the gas-phase ion-pair dissociation e⁻ + SiFCl → SiCl⁺ + F⁻ + e⁻ was studied in CCSD(T)//ωB97X-D3(BJ) (remark: not checked against measurements), where its reaction threshold energy from thermochemistry at 0 K equals 10.30 eV.
the gas-phase ion-pair formation e⁻ + GaMeEt → GaMe⁺ + C2H5⁻ + e⁻ was studied in r2SCAN-D4//ωB97X-D3(BJ) (remark: not checked against measurements), where its reaction threshold energy from thermochemistry at 0 K equals 9.36 eV.